Calculated properties

orthorhombic GaGe7La (Amm2) by r²SCAN → root-mean-square Fermi speed ⟨v_F²⟩^(1/2) 4.63 10⁵ m/s, intermediate-to-minimum plasma frequency ratio 1.3